{"compound": "MnFe2Ni9", "space_group": "P4/mmm", "system": "+1% biaxial strain in the (001) plane", "method": "r2SCAN meta-GGA", "density of states within about 0.4 eV of the Fermi level [states/eV per atom]": 0.533, "spin polarisation near the Fermi level [%]": -44.73, "largest spin moment on one atom [μB]": 3.631}
{"compound": "Hf3NbO8", "space_group": "P-4m2", "method": "r2SCAN+rVV10", "remark": "doubtful", "density of states within about 0.4 eV of the Fermi level [states/eV per atom]": 0.268}
{"compound": "CoNi3Si8", "space_group": "C2/m", "system": "+2% uniaxial strain along [010]", "method": "MS2", "density of states within about 0.4 eV of the Fermi level [states/eV per atom]": 0.179, "energy relative to the unstrained cell [meV/atom]": 2.185, "uniaxial stress, positive in tension [GPa]": 2.733}
{"compound": "Cu12AlZnBi2", "space_group": "P-6m2", "system": "-0.8% uniaxial strain along [11-20]", "method": "BLYP", "density of states within about 0.4 eV of the Fermi level [states/eV per atom]": 0.303}
{"compound": "silver(I,III) oxide", "space_group": "R3m", "method": "GGA-PBEsol", "density of states within about 0.4 eV of the Fermi level [states/eV per atom]": 1.045}
{"compound": "Nb3VO8", "space_group": "Cmmm", "method": "vdW-DF-C09", "density of states within about 0.4 eV of the Fermi level [states/eV per atom]": 0.496, "spin polarisation near the Fermi level [%]": 27.87, "largest spin moment on one atom [μB]": 1.923}
{"compound": "Ru6MoSi6", "space_group": "P6/mmm", "system": "on the lattice of Ni6MoSi6", "method": "GGA-PBEsol", "density of states within about 0.4 eV of the Fermi level [states/eV per atom]": 0.681}
{"compound": "WTi2SnS8", "space_group": "C2/m", "system": "-1% uniaxial strain along [001]", "method": "MS2", "density of states within about 0.4 eV of the Fermi level [states/eV per atom]": 0.364}
{"compound": "spinel LiV2O4", "system": "started as Imma", "method": "GGA-PBE", "density of states within about 0.4 eV of the Fermi level [states/eV per atom]": 0.633, "spin polarisation near the Fermi level [%]": 74.93, "largest spin moment on one atom [μB]": 1.312, "energy relative to the P21/m structure [meV/atom]": -48.60}
{"compound": "HfTi3Si4", "space_group": "P21/m", "system": "P21/m order with 30% unlike pairs", "method": "MS2", "density of states within about 0.4 eV of the Fermi level [states/eV per atom]": 0.356}
{"compound": "SnPt2ReS8", "space_group": "Cm", "method": "r2SCAN+rVV10", "density of states within about 0.4 eV of the Fermi level [states/eV per atom]": 0.192, "spin polarisation near the Fermi level [%]": 3.70, "largest spin moment on one atom [μB]": 1.580}
{"compound": "MoReSn2S8", "space_group": "P3m1", "method": "rev-vdW-DF2", "density of states within about 0.4 eV of the Fermi level [states/eV per atom]": 0.235}
{"compound": "CrTiCAs", "space_group": "R3m", "method": "DFT-LDA", "density of states within about 0.4 eV of the Fermi level [states/eV per atom]": 0.772}
{"compound": "Fe2Si5", "space_group": "P4/mmm", "method": "GGA-PBEsol", "density of states within about 0.4 eV of the Fermi level [states/eV per atom]": 0.398}
{"compound": "Mn3PtO", "space_group": "P-4m2", "method": "TPSS", "remark": "doubtful", "density of states within about 0.4 eV of the Fermi level [states/eV per atom]": 0.715, "largest spin moment on one atom [μB]": 3.742}
{"compound": "HfZrTi2Si8", "space_group": "Cm", "system": "+1.6% biaxial strain in the (001) plane", "method": "GGA-PBE", "density of states within about 0.4 eV of the Fermi level [states/eV per atom]": 0.298, "energy relative to the unstrained cell [meV/atom]": 7.416, "mean in-plane stress, positive in tension [GPa]": 4.691}